DFT results

| compound | space group | theory | result |
|---|---|---|---|
| Y$_3$Mg$_2$Ir$_2$PdZn | Amm2 | r²SCAN | plasma energy ħω_p 3.40 eV; root mean square (RMS) electron velocity on the Fermi surface 3.57 ×10⁵ m/s; interconnect figure of merit ρλ 16.7 ×10⁻¹⁶ Ω m²; smallest intraband plasma frequency 3.03 eV; highest plasma frequency ω$_p$ in any direction 3.95 eV; ρ × λ (best axis) 12.3 ×10⁻¹⁶ Ω m² |
| LaYCo$_3$ | Cmcm | r²SCAN | plasma energy ħω_p 1.15 eV; root mean square (RMS) electron velocity on the Fermi surface 1.63 ×10⁵ m/s; interconnect figure of merit ρλ 67.5 ×10⁻¹⁶ Ω m²; smallest intraband plasma frequency 0.91 eV; highest plasma frequency ω$_p$ in any direction 1.48 eV; ρ × λ (best axis) 41.6 ×10⁻¹⁶ Ω m² |
| Ca$_2$Ni$_3$IrSb$_4$ | P$\bar{4}$m2 | r²SCAN | plasma energy ħω_p 3.86 eV; root mean square (RMS) electron velocity on the Fermi surface 4.23 ×10⁵ m/s; interconnect figure of merit ρλ 15.9 ×10⁻¹⁶ Ω m²; smallest intraband plasma frequency 3.05 eV; highest plasma frequency ω$_p$ in any direction 4.21 eV; ρ × λ (best axis) 13.1 ×10⁻¹⁶ Ω m² |
| ZrNi6Zn6 | Immm | r²SCAN | plasma energy ħω_p 3.79 eV; root mean square (RMS) electron velocity on the Fermi surface 3.85 ×10⁵ m/s; interconnect figure of merit ρλ 14.4 ×10⁻¹⁶ Ω m²; smallest intraband plasma frequency 2.68 eV; highest plasma frequency ω$_p$ in any direction 5.08 eV; ρ × λ (best axis) 8.54 ×10⁻¹⁶ Ω m² |
| La3Rh8Bi | R3m | r²SCAN | plasma energy ħω_p 2.89 eV; root mean square (RMS) electron velocity on the Fermi surface 3.36 ×10⁵ m/s; interconnect figure of merit ρλ 20.5 ×10⁻¹⁶ Ω m²; smallest intraband plasma frequency 2.73 eV; highest plasma frequency ω$_p$ in any direction 2.97 eV; ρ × λ (best axis) 19.5 ×10⁻¹⁶ Ω m² |
| ScCrC$_2$ | P6$_3$/mmc | r²SCAN | plasma energy ħω_p 3.40 eV; root mean square (RMS) electron velocity on the Fermi surface 3.56 ×10⁵ m/s; interconnect figure of merit ρλ 15.6 ×10⁻¹⁶ Ω m²; smallest intraband plasma frequency 2.83 eV; highest plasma frequency ω$_p$ in any direction 3.66 eV; ρ × λ (best axis) 13.2 ×10⁻¹⁶ Ω m² |
| AgZnAl | Imm2 | r²SCAN | plasma energy ħω_p 7.52 eV; root mean square (RMS) electron velocity on the Fermi surface 13.1 ×10⁵ m/s; interconnect figure of merit ρλ 11.8 ×10⁻¹⁶ Ω m²; smallest intraband plasma frequency 5.07 eV; highest plasma frequency ω$_p$ in any direction 8.52 eV; ρ × λ (best axis) 9.48 ×10⁻¹⁶ Ω m² |
| Hf$_2$MnCoIr$_2$Al$_2$ | P$\bar{4}$m2 | r²SCAN | plasma energy ħω_p 2.60 eV; root mean square (RMS) electron velocity on the Fermi surface 3.73 ×10⁵ m/s; interconnect figure of merit ρλ 32.4 ×10⁻¹⁶ Ω m²; smallest intraband plasma frequency 2.59 eV; highest plasma frequency ω$_p$ in any direction 2.60 eV; ρ × λ (best axis) 32.3 ×10⁻¹⁶ Ω m² |
| La$_{21}$Mn$_8$C$_{12}$Bi$_7$ | Fm$\bar{3}$m | r²SCAN | plasma energy ħω_p 0.68 eV; root mean square (RMS) electron velocity on the Fermi surface 1.14 ×10⁵ m/s; interconnect figure of merit ρλ 132 ×10⁻¹⁶ Ω m² |
| Cs$_4$RbCa$_3$Br$_{12}$ | Im$\bar{3}$m | r2SCAN+rVV10 | plasma energy ħω_p 0.85 eV; root mean square (RMS) electron velocity on the Fermi surface 1.07 ×10⁵ m/s; interconnect figure of merit ρλ 77.2 ×10⁻¹⁶ Ω m² |
| Mg$_{10}$AuBi$_4$ | I4/m | r2SCAN+rVV10 | plasma energy ħω_p 3.17 eV; root mean square (RMS) electron velocity on the Fermi surface 5.86 ×10⁵ m/s; interconnect figure of merit ρλ 30.1 ×10⁻¹⁶ Ω m²; smallest intraband plasma frequency 3.13 eV; highest plasma frequency ω$_p$ in any direction 3.19 eV; ρ × λ (best axis) 29.6 ×10⁻¹⁶ Ω m² |
| ScGa$_4$ | Imma | r²SCAN | plasma energy ħω_p 4.63 eV; root mean square (RMS) electron velocity on the Fermi surface 7.07 ×10⁵ m/s; interconnect figure of merit ρλ 17.3 ×10⁻¹⁶ Ω m²; smallest intraband plasma frequency 4.09 eV; highest plasma frequency ω$_p$ in any direction 5.45 eV; ρ × λ (best axis) 13.0 ×10⁻¹⁶ Ω m² |
| WMo$_6$Cr | P4/mmm | r²SCAN | plasma energy ħω_p 5.27 eV; root mean square (RMS) electron velocity on the Fermi surface 5.83 ×10⁵ m/s; interconnect figure of merit ρλ 11.2 ×10⁻¹⁶ Ω m²; smallest intraband plasma frequency 5.25 eV; highest plasma frequency ω$_p$ in any direction 5.29 eV; ρ × λ (best axis) 10.8 ×10⁻¹⁶ Ω m² |
| Ca$_3$Mg$_7$In$_4$ | C2/m | r²SCAN | plasma energy ħω_p 3.56 eV; root mean square (RMS) electron velocity on the Fermi surface 5.56 ×10⁵ m/s; interconnect figure of merit ρλ 22.8 ×10⁻¹⁶ Ω m²; smallest intraband plasma frequency 3.13 eV; highest plasma frequency ω$_p$ in any direction 3.97 eV; ρ × λ (best axis) 18.5 ×10⁻¹⁶ Ω m² |
| BaAu$_4$Sn | Cmcm | r²SCAN | plasma energy ħω_p 4.28 eV; root mean square (RMS) electron velocity on the Fermi surface 9.08 ×10⁵ m/s; interconnect figure of merit ρλ 25.7 ×10⁻¹⁶ Ω m²; smallest intraband plasma frequency 3.53 eV; highest plasma frequency ω$_p$ in any direction 4.87 eV; ρ × λ (best axis) 19.9 ×10⁻¹⁶ Ω m² |
| LaPt3Sb | I4mm | r²SCAN | plasma energy ħω_p 3.54 eV; root mean square (RMS) electron velocity on the Fermi surface 4.44 ×10⁵ m/s; interconnect figure of merit ρλ 18.6 ×10⁻¹⁶ Ω m²; smallest intraband plasma frequency 3.47 eV; highest plasma frequency ω$_p$ in any direction 3.69 eV; ρ × λ (best axis) 18.2 ×10⁻¹⁶ Ω m² |
| MnPdPt$_2$ | I4/mmm | r²SCAN | plasma energy ħω_p 4.22 eV; root mean square (RMS) electron velocity on the Fermi surface 2.93 ×10⁵ m/s; interconnect figure of merit ρλ 9.92 ×10⁻¹⁶ Ω m²; smallest intraband plasma frequency 3.24 eV; highest plasma frequency ω$_p$ in any direction 4.64 eV; ρ × λ (best axis) 8.67 ×10⁻¹⁶ Ω m² |
| V$_6$WRu$_5$ | Cmmm | r²SCAN | plasma energy ħω_p 4.84 eV; root mean square (RMS) electron velocity on the Fermi surface 3.70 ×10⁵ m/s; interconnect figure of merit ρλ 8.61 ×10⁻¹⁶ Ω m²; smallest intraband plasma frequency 4.63 eV; highest plasma frequency ω$_p$ in any direction 5.00 eV; ρ × λ (best axis) 8.03 ×10⁻¹⁶ Ω m² |
| Ba$_3$Ir$_2$Ga | P2$_1$/c | r²SCAN | plasma energy ħω_p 1.73 eV; root mean square (RMS) electron velocity on the Fermi surface 2.75 ×10⁵ m/s; interconnect figure of merit ρλ 52.0 ×10⁻¹⁶ Ω m²; smallest intraband plasma frequency 0.93 eV; highest plasma frequency ω$_p$ in any direction 2.55 eV; ρ × λ (best axis) 26.6 ×10⁻¹⁶ Ω m² |
| Fe$_3$SnGe$_2$ | P6/mmm | r²SCAN | plasma energy ħω_p 2.26 eV; root mean square (RMS) electron velocity on the Fermi surface 2.91 ×10⁵ m/s; interconnect figure of merit ρλ 32.7 ×10⁻¹⁶ Ω m²; smallest intraband plasma frequency 1.76 eV; highest plasma frequency ω$_p$ in any direction 2.47 eV; ρ × λ (best axis) 29.3 ×10⁻¹⁶ Ω m² |
| HfZrPd$_3$ | C2/m | r²SCAN | plasma energy ħω_p 3.55 eV; root mean square (RMS) electron velocity on the Fermi surface 3.72 ×10⁵ m/s; interconnect figure of merit ρλ 16.2 ×10⁻¹⁶ Ω m²; smallest intraband plasma frequency 2.75 eV; highest plasma frequency ω$_p$ in any direction 3.95 eV; ρ × λ (best axis) 12.3 ×10⁻¹⁶ Ω m² |
| Mn$_3$Ni$_4$Zn | R$\bar{3}$m | r²SCAN | plasma energy ħω_p 6.06 eV; root mean square (RMS) electron velocity on the Fermi surface 7.05 ×10⁵ m/s; interconnect figure of merit ρλ 11.5 ×10⁻¹⁶ Ω m²; smallest intraband plasma frequency 5.98 eV; highest plasma frequency ω$_p$ in any direction 6.10 eV; ρ × λ (best axis) 11.4 ×10⁻¹⁶ Ω m² |
| YScNi$_2$ | P4/mmm | r²SCAN | plasma energy ħω_p 5.80 eV; root mean square (RMS) electron velocity on the Fermi surface 5.79 ×10⁵ m/s; interconnect figure of merit ρλ 8.61 ×10⁻¹⁶ Ω m²; smallest intraband plasma frequency 5.77 eV; highest plasma frequency ω$_p$ in any direction 5.81 eV; ρ × λ (best axis) 8.54 ×10⁻¹⁶ Ω m² |
| La6RuSe5 | C2/m | r2SCAN+rVV10 | plasma energy ħω_p 1.67 eV; root mean square (RMS) electron velocity on the Fermi surface 1.96 ×10⁵ m/s; interconnect figure of merit ρλ 37.0 ×10⁻¹⁶ Ω m²; smallest intraband plasma frequency 1.50 eV; highest plasma frequency ω$_p$ in any direction 1.78 eV; ρ × λ (best axis) 33.2 ×10⁻¹⁶ Ω m² |
| Pd$_6$Ag$_5$Au | Cmmm | r²SCAN | plasma energy ħω_p 6.04 eV; root mean square (RMS) electron velocity on the Fermi surface 7.56 ×10⁵ m/s; interconnect figure of merit ρλ 11.2 ×10⁻¹⁶ Ω m²; smallest intraband plasma frequency 5.60 eV; highest plasma frequency ω$_p$ in any direction 6.25 eV; ρ × λ (best axis) 10.0 ×10⁻¹⁶ Ω m² |
| Sc$_2$MgSn$_2$ | P4/mbm | r²SCAN | plasma energy ħω_p 2.72 eV; root mean square (RMS) electron velocity on the Fermi surface 4.35 ×10⁵ m/s; interconnect figure of merit ρλ 29.9 ×10⁻¹⁶ Ω m²; smallest intraband plasma frequency 2.56 eV; highest plasma frequency ω$_p$ in any direction 3.01 eV; ρ × λ (best axis) 24.3 ×10⁻¹⁶ Ω m² |
| SrAu4Ga2Al | R-3m | r²SCAN | plasma energy ħω_p 5.70 eV; root mean square (RMS) electron velocity on the Fermi surface 9.42 ×10⁵ m/s; interconnect figure of merit ρλ 15.2 ×10⁻¹⁶ Ω m²; smallest intraband plasma frequency 2.61 eV; highest plasma frequency ω$_p$ in any direction 6.74 eV; ρ × λ (best axis) 11.3 ×10⁻¹⁶ Ω m² |
| YPd$_6$Ge | P4/mmm | r²SCAN | plasma energy ħω_p 3.74 eV; root mean square (RMS) electron velocity on the Fermi surface 5.46 ×10⁵ m/s; interconnect figure of merit ρλ 21.8 ×10⁻¹⁶ Ω m²; smallest intraband plasma frequency 3.52 eV; highest plasma frequency ω$_p$ in any direction 4.15 eV; ρ × λ (best axis) 17.8 ×10⁻¹⁶ Ω m² |
| Ti$_3$TaN$_2$ | Cmcm | r²SCAN | plasma energy ħω_p 4.07 eV; root mean square (RMS) electron velocity on the Fermi surface 4.47 ×10⁵ m/s; interconnect figure of merit ρλ 13.5 ×10⁻¹⁶ Ω m²; smallest intraband plasma frequency 3.07 eV; highest plasma frequency ω$_p$ in any direction 5.44 eV; ρ × λ (best axis) 7.46 ×10⁻¹⁶ Ω m² |
| RhSnIrO6 | P42nm | r²SCAN | plasma energy ħω_p 0.66 eV; root mean square (RMS) electron velocity on the Fermi surface 1.16 ×10⁵ m/s; interconnect figure of merit ρλ 136 ×10⁻¹⁶ Ω m²; smallest intraband plasma frequency 0.30 eV; highest plasma frequency ω$_p$ in any direction 0.78 eV; ρ × λ (best axis) 97.8 ×10⁻¹⁶ Ω m² |
| W$_3$P | I$\bar{4}$2m | r²SCAN | plasma energy ħω_p 2.86 eV; root mean square (RMS) electron velocity on the Fermi surface 2.82 ×10⁵ m/s; interconnect figure of merit ρλ 18.3 ×10⁻¹⁶ Ω m²; smallest intraband plasma frequency 2.67 eV; highest plasma frequency ω$_p$ in any direction 3.21 eV; ρ × λ (best axis) 14.1 ×10⁻¹⁶ Ω m² |
| Au$_8$Ga$_2$Si | C2/m | r²SCAN | plasma energy ħω_p 5.31 eV; root mean square (RMS) electron velocity on the Fermi surface 8.35 ×10⁵ m/s; interconnect figure of merit ρλ 15.7 ×10⁻¹⁶ Ω m²; smallest intraband plasma frequency 5.09 eV; highest plasma frequency ω$_p$ in any direction 5.55 eV; ρ × λ (best axis) 14.5 ×10⁻¹⁶ Ω m² |